| Formula | Space group | System | Functional | Remark | Result |
|---|---|---|---|---|---|
| α-cristobalite SiO2(101) with 4.9 single silanols per nm² | - | band of the symmetric Si-C stretch of CH3 bonded to Si (mixed with the motion of the slab's own bonds; symmetric Si-O stretch of O bonded to two Si; one mode per cell) at the reacting site after the step O-H* + SiMe3(OEt) → O-SiMe2(OEt)* + CH4, 1.6 nm² cell | rev-vdW-DF2 | not checked against measurements; the product may have lower forms; less sure, as it couples to atoms that were held | IR band intensity per simulation cell (electric field along the surface normal) 5.4 km/mol |
| interstitial Co in amorphous Si4O5N2 | - | q = +1, midgap Fermi level, mean over the most stable site in each supercell | r2SCAN+rVV10 on r2SCAN geometries | not checked against measurements; a learned potential made the glass | E_sol (ref. bulk Co) 1.85 eV; dissolution energy with respect to a free Co atom -3.05 eV |
| surface reaction Al(C2H5)3(a) → Al(C2H5)2(a) + C2H5(a) on Al-terminated Al3Ti(110) with Cl preadsorbed at 10.0 atoms nm⁻² | - | surface cell area 1.4 nm² | rev-vdW-DF2 | this method missed its lab check on clean surfaces' barriers; the surface itself rearranges; the layer has a lower arrangement that the search missed; may include a further rebuilding of the surface; no saddle was found on the path | maximum energy along the proposed reaction path, relative to the adsorbed reactant 0.68 eV |
| ordered Mg0.125Zn0.875Se | F-43m | Au substitutional on Zn, ordered compound, not a random alloy, Wyckoff site 4b, 4 × Se at d_avg = 2.47 Å | r2SCAN with HSE06 band edges + a polaron self-interaction correction | spin-orbit coupling matters here, and is left out; less sure for a partly filled d or f shell; may be too deep; the host's gap may be too narrow; this method missed its lab check | (0/−1) thermodynamic transition level above the valence band edge 1.09 eV; (0/−1) thermodynamic transition level below the conduction band edge 1.40 eV |